compound  theory  remark  energy barrier for adatom hops across the upper terrace [eV]  diffusion barrier for hopping along the lower step edge [eV]  activation energy for hopping down over the step edge, starting at the upper edge [eV]  Schwoebel barrier for hopping over the step edge (descent saddle less terrace saddle) [eV]  activation energy for step descent via the exchange mechanism, starting at the upper edge [eV]  ESB for descent by exchange (descent transition state relative to terrace transition state) [eV]
Cu adatom at a close-packed Pt(100) step  RPBE  the same calculation in r2SCAN+rVV10 missed its lab check on barriers  0.667  0.490  0.687  0.039  1.019  0.371